First-principles data

With PBEsol + Kubo-Greenwood, we obtain for randomly distributed substitutional Al on Si sites in NiSi (Pnma, #62) (concentration 12% on the silicon sublattice, 6.2 per 100 sites overall, frozen ions, orientationally averaged) (remark: over 15% unsure, as the sampled cells differ; the extrapolation to zero broadening is over 20% unsure) a residual electrical resistivity of 14.9 μΩ cm and a ratio of residual resistivity ρ$_0$ to defect content of 2.4 μΩ cm per % of sites.
Calculations on randomly distributed substitutional S on Si sites in TiSi$_2$ (Fddd, #70) (concentration 18% on the silicon sublattice, 11.9 per 100 sites overall, frozen ions, orientationally averaged) with LDA + Kubo-Greenwood on PBEsol geometries yield a residual electrical resistivity of 91.0 μΩ cm and a ratio of residual resistivity ρ$_0$ to defect content of 7.6 μΩ cm per % of sites.
With LDA + Kubo-Greenwood on PBEsol geometries, we obtain for randomly distributed substitutional Mo on Si sites in MoSi$_2$ (I4/mmm, #139) (defects on 5.8 out of 100 sites in the crystal or 9% of silicon positions, ferromagnetic start, no atomic motion, orientational average, majority and minority spins conducting in parallel) (remark: the true value may be far higher, owing to localization; the host has few or slow carriers, so it may be off severalfold; run without spin, though such a defect may be magnetic; relaxed without spin) a residual electrical resistivity of 388 μΩ cm and a ratio of residual resistivity ρ$_0$ to defect content of 67 μΩ cm per % of sites.
Calculations on antisite mixing between the sublattices of AlRu (Pm$\bar{3}$m, #221) (S = 0.91 on a scale from 0 (random) to 1 (ordered), ferromagnetic start, static atoms, directional average, majority and minority spin currents in parallel) with PBEsol + Kubo-Greenwood (remark: not checked against measurements; spin mixing could raise it) yield a residual electrical resistivity of 44.1 μΩ cm.
With r²SCAN + Kubo-Greenwood on PBEsol geometries, we obtain for randomly placed Nb atoms on Al sites in NiAl (Pm-3m) (2.8 per 100 lattice sites, or 6% of the Al sites, begun with parallel moments, atoms at rest, averaged over directions, two spin channels in parallel) (remark: spin mixing could raise it; this functional tends to overestimate metals' moments) a residual electrical resistivity of 36.3 μΩ cm and a ratio of residual resistivity ρ$_0$ to defect content of 13 μΩ cm per % of sites.
With LDA + Kubo-Greenwood on PBEsol geometries, we obtain for randomly distributed substitutional Ti on Ta sites in Ta (Im$\bar{3}$m, #229) (c = 6.0/100 per lattice site, no phonons, direction-averaged) (remark: spin-orbit coupling, which is left out, would probably raise it) a residual electrical resistivity of 3.7 μΩ cm and a ratio of residual resistivity ρ$_0$ to defect content of 0.62 μΩ cm per % of sites.
With LDA + Kubo-Greenwood on PBEsol geometries, we obtain for randomly distributed substitutional Ni on Ru sites in Ru (P6$_3$/mmc, #194) (c = 12.0/100 per lattice site, no phonons, direction-averaged) a residual electrical resistivity of 28.4 μΩ cm and a ratio of residual resistivity ρ$_0$ to defect content of 2.4 μΩ cm per % of sites.
With r²SCAN + Kubo-Greenwood on PBEsol geometries, we obtain for randomly distributed substitutional F on C sites in WC (P$\bar{6}$m2, #187) (concentration 6% on the carbon sublattice, 2.9 per 100 sites overall, frozen ions, orientationally averaged) (remark: over 15% unsure, as the sampled cells differ; the extrapolation to zero broadening is over 20% unsure) a residual electrical resistivity of 41.9 μΩ cm and a ratio of residual resistivity ρ$_0$ to defect content of 14 μΩ cm per % of sites.
Calculations on randomly located oxygen interstitial defects (O_i) in AlNi$_3$ (Pm$\bar{3}$m, #221) (defect-to-lattice-site ratio 5.8:100, initial spin moments aligned parallel, no thermal displacements, directional average, majority and minority spin channels as parallel resistors) with r²SCAN + Kubo-Greenwood on PBEsol geometries (remark: not checked against measurements; spin mixing could raise it; any ferromagnetism of this host is weak, and may not be real; this functional tends to overestimate metals' moments) yield a residual electrical resistivity of 122 μΩ cm and a ratio of residual resistivity ρ$_0$ to defect content of 21 μΩ cm per % of sites.
With PBEsol + Kubo-Greenwood, we obtain for randomly distributed substitutional Cl on Cu sites in Cu (Fm$\bar{3}$m, #225) (c = 5.8/100 per lattice site, no phonons, direction-averaged) a residual electrical resistivity of 51.2 μΩ cm and a ratio of residual resistivity ρ$_0$ to defect content of 8.9 μΩ cm per % of sites.
With PBEsol + Kubo-Greenwood, we obtain for amorphous Ru72W18C10 (melt-quenched, atoms at rest) (remark: the same calculation in r2SCAN missed its lab check on glasses; one sample is partly crystalline; a learned potential made the glass) a ρ$_0$ of 108 μΩ cm.
With r²SCAN + Kubo-Greenwood on PBEsol geometries, we obtain for randomly distributed substitutional F on Ir sites in AlIr (Pm$\bar{3}$m, #221) (concentration 12% on the iridium sublattice, 6.1 per 100 sites overall, frozen ions, orientationally averaged) (remark: spin-orbit coupling, which is left out, would probably raise it; many defects may have changed form on relaxing; not fully relaxed) a residual electrical resistivity of 141 μΩ cm and a ratio of residual resistivity ρ$_0$ to defect content of 23 μΩ cm per % of sites.
With PBEsol + Kubo-Greenwood, we obtain for randomly distributed substitutional S on N sites in TiN (Fm$\bar{3}$m, #225) (concentration 6% on the nitrogen sublattice, 2.9 per 100 sites overall, frozen ions, orientationally averaged) a residual electrical resistivity of 19.3 μΩ cm and a ratio of residual resistivity ρ$_0$ to defect content of 6.7 μΩ cm per % of sites.
With r²SCAN + Kubo-Greenwood on PBEsol geometries, we obtain for randomly placed Re atoms on W sites in W (Im-3m) (25.0 per 100 lattice sites, atoms at rest, averaged over directions) (remark: spin-orbit coupling, which is left out, would probably raise it) a residual electrical resistivity of 13.6 μΩ cm and a ratio of residual resistivity ρ$_0$ to defect content of 0.54 μΩ cm per % of sites.
Calculations on amorphous Ru$_{36}$W$_{54}$N$_{10}$ (a-Ru$_{36}$W$_{54}$N$_{10}$) (quenched from the liquid, stationary atoms) with PBEsol + Kubo-Greenwood (remark: the same calculation in r2SCAN missed its lab check on glasses; a learned potential made the glass) yield a ρ$_0$ of 131 μΩ cm.
With LDA + Kubo-Greenwood on PBEsol geometries, we obtain for randomly distributed substitutional Rh on Al sites in ScAl$_3$ (Pm$\bar{3}$m, #221) (concentration 4% on the aluminum sublattice, 2.9 per 100 sites overall, frozen ions, orientationally averaged) a residual electrical resistivity of 47.0 μΩ cm and a ratio of residual resistivity ρ$_0$ to defect content of 16 μΩ cm per % of sites.
With r²SCAN + Kubo-Greenwood on PBEsol geometries, we obtain for randomly placed Nb atoms on Mo sites in Mo (Im-3m) (12.0 per 100 lattice sites, atoms at rest, averaged over directions) a residual electrical resistivity of 3.1 μΩ cm and a ratio of residual resistivity ρ$_0$ to defect content of 0.26 μΩ cm per % of sites.
Calculations on amorphous Ti$_{36}$Al$_{24}$O$_{40}$ (a-Ti$_{36}$Al$_{24}$O$_{40}$) (quenched from the liquid, stationary atoms) with PBEsol + Kubo-Greenwood (remark: the same calculation in r2SCAN missed its lab check on glasses; the true value may be far higher, owing to localization; its elements have begun to separate, so it may depend on the cell's size; not fully relaxed; a learned potential made the glass) yield a ρ$_0$ of 382 μΩ cm.
Calculations on antisite disorder in Al3Zr (Pm-3m) (long-range order parameter 0.00, where 1 is ordered and 0 random, atoms at rest, averaged over directions) with r²SCAN + Kubo-Greenwood on PBEsol geometries (remark: not checked against measurements; the lattice partly rebuilt itself on relaxing; a cell changed shape, which a film might not allow) yield a residual electrical resistivity of 152 μΩ cm.
With r²SCAN + Kubo-Greenwood on PBEsol geometries, we obtain for randomly distributed substitutional Pt on Ni sites in NiSi$_2$ (Fm$\bar{3}$m, #225) (concentration 9% on the nickel sublattice, 2.9 per 100 sites overall, frozen ions, orientationally averaged) (remark: the extrapolation to zero broadening is over 20% unsure) a residual electrical resistivity of 15.1 μΩ cm and a ratio of residual resistivity ρ$_0$ to defect content of 5.2 μΩ cm per % of sites.
Calculations on randomly distributed substitutional Ge on Al sites in Al (Fm$\bar{3}$m, #225) (c = 25.0/100 per lattice site, no phonons, direction-averaged) with r²SCAN + Kubo-Greenwood on PBEsol geometries yield a residual electrical resistivity of 12.3 μΩ cm and a ratio of residual resistivity ρ$_0$ to defect content of 0.49 μΩ cm per % of sites.
With r²SCAN + Kubo-Greenwood on PBEsol geometries, we obtain for randomly placed Si atoms on Cr sites in Cr3Si (Pm-3n) (6.2 per 100 lattice sites, or 8% of the Cr sites, begun with parallel moments, atoms at rest, averaged over directions, two spin channels in parallel) (remark: spin mixing could raise it; some moments ended antiparallel, which may not be the lowest order; this functional tends to overestimate metals' moments) a residual electrical resistivity of 76.7 μΩ cm and a ratio of residual resistivity ρ$_0$ to defect content of 12 μΩ cm per % of sites.
Calculations on amorphous Ta36Ti24N40 (melt-quenched, atoms at rest) with PBEsol + Kubo-Greenwood (remark: the same calculation in r2SCAN missed its lab check on glasses; one sample is partly crystalline; a learned potential made the glass) yield a ρ$_0$ of 220 μΩ cm.
With PBEsol + Kubo-Greenwood, we obtain for amorphous Ti$_{36}$Al$_{54}$O$_{10}$ (a-Ti$_{36}$Al$_{54}$O$_{10}$) (quenched from the liquid, stationary atoms) (remark: the same calculation in r2SCAN missed its lab check on glasses; a learned potential made the glass) a ρ$_0$ of 193 μΩ cm.